DFT results

hexagonal Sn4SiC3 [P-6m2] by vdW-DF3-opt1 (remark: doubtful) → density of states within about 0.2 eV of the Fermi level 0.350 states/eV per atom
tetragonal Nb3Te2 [I4/mmm], -0.75% uniaxial strain along [110] by r²SCAN+D3(BJ) → density of states within about 0.2 eV of the Fermi level 0.450 states/eV per atom, energy relative to the unstrained cell 0.874 meV/atom, uniaxial stress, positive in tension -1.567 GPa
Sr2CuH6 [P-3m1] by mBEEF → density of states within about 0.2 eV of the Fermi level 0.228 states/eV per atom
tetragonal ZnAu [P4/mmm], on the lattice of TaAu by DFT (LDA) → density of states within about 0.2 eV of the Fermi level 0.307 states/eV per atom, mean Fermi velocity 11.38 10⁵ m/s
monoclinic Mg2Co2Si3 [C2/m] by DFT (r2SCAN) → density of states within about 0.2 eV of the Fermi level 0.291 states/eV per atom
trigonal NbWMoS6 [P3m1], +3% uniaxial strain along [11-20], other dimensions held by GFN1-xTB (tight binding) (remark: doubtful: it relaxed to a cell whose proportions differ from the given one's by over 8%) → density of states within about 0.2 eV of the Fermi level 0.514 states/eV per atom, energy relative to the unstrained cell 7.116 meV/atom, uniaxial stress, positive in tension 4.247 GPa
Fe2Pt3Mn2 [C2/m] by DFT (PBEsol) (remark: not the ground state) → density of states within about 0.2 eV of the Fermi level 0.842 states/eV per atom, spin polarisation near the Fermi level 1.51 %, largest spin moment on one atom 3.472 μB
trigonal Mn3Fe2Pd [P3m1] by revTPSS (remark: not the ground state) → density of states within about 0.2 eV of the Fermi level 1.018 states/eV per atom, spin polarisation near the Fermi level -60.23 %, largest spin moment on one atom 3.522 μB
Au4MnTe4 [I-42m] by hybrid DFT (HSE06) → density of states within about 0.2 eV of the Fermi level 0.367 states/eV per atom, spin polarisation near the Fermi level 17.70 %, largest spin moment on one atom 4.538 μB
hexagonal Sc4ZnC2Pb [P-6m2] by r²SCAN-L → density of states within about 0.2 eV of the Fermi level 0.710 states/eV per atom
orthorhombic Zr4AlCN4 [Imm2] by DFT (r2SCAN) → density of states within about 0.2 eV of the Fermi level 0.226 states/eV per atom
orthorhombic Ti2Mn3Al [Cmmm] by DFT (r2SCAN) (remark: doubtful) → density of states within about 0.2 eV of the Fermi level 0.782 states/eV per atom, spin polarisation near the Fermi level -27.45 %, largest spin moment on one atom 3.001 μB
rhombohedral Ti2Zr2CN3 [R-3m], on the lattice of Hf2Zr2CN3 by DFT (PBEsol) → density of states within about 0.2 eV of the Fermi level 0.377 states/eV per atom
orthorhombic NiIr5 [Cmmm], +2% biaxial strain in the (001) plane by SCAN+rVV10 → density of states within about 0.2 eV of the Fermi level 1.196 states/eV per atom
TiPdNiGa [F-43m] by DFT (r2SCAN) → density of states within about 0.2 eV of the Fermi level 0.790 states/eV per atom, mean Fermi velocity 3.021 10⁵ m/s, shear modulus (Hill average) 31.41 GPa, Young's modulus (Hill average) 88.97 GPa, elastic constant C11 188.3 GPa, elastic constant C12 171.2 GPa
hexagonal Hf3Ni3Ge2Si [P-62m] by DFT (r2SCAN) → density of states within about 0.2 eV of the Fermi level 0.452 states/eV per atom
monoclinic Mg2Ni2Si3 [C2/m], at 4 GPa by DFT (PBEsol) → density of states within about 0.2 eV of the Fermi level 0.289 states/eV per atom
Hf2Rh3 [I4/mmm] by PBEsol+SOC → density of states within about 0.2 eV of the Fermi level 0.592 states/eV per atom
HfSnPtTe6 [P3m1], at 4.5 GPa by rev-vdW-DF2 → density of states within about 0.2 eV of the Fermi level 0.471 states/eV per atom
tetragonal ordered CuS0.25Te0.75 [P4mm], on the lattice of Fe4STe3 by vdW-DF-cx → density of states within about 0.2 eV of the Fermi level 0.548 states/eV per atom
cubic CrPt6Cu [Fm-3m] by DFT (r2SCAN) → density of states within about 0.2 eV of the Fermi level 1.142 states/eV per atom, spin polarisation near the Fermi level 11.25 %, largest spin moment on one atom 2.943 μB
trigonal TaMo2Se2Te4 [P3m1] by BEEF-vdW → density of states within about 0.2 eV of the Fermi level 0.489 states/eV per atom
cubic Rb2TlAuH6 [Fm-3m] by WC → density of states within about 0.2 eV of the Fermi level 0.180 states/eV per atom, shear modulus (Hill average) 20.68 GPa, Young's modulus (Hill average) 49.09 GPa, Poisson's ratio (Hill average) 0.187, longitudinal speed of sound in a polycrystal 2.905 km/s, transverse speed of sound in a polycrystal 1.802 km/s
CoCu [Pm-3m] by DFT (PBEsol) → density of states within about 0.2 eV of the Fermi level 0.857 states/eV per atom, mean Fermi velocity 3.309 10⁵ m/s, spin polarisation near the Fermi level -66.97 %, elastic constant C11 196.7 GPa, elastic constant C12 200.6 GPa, elastic constant C44 170.8 GPa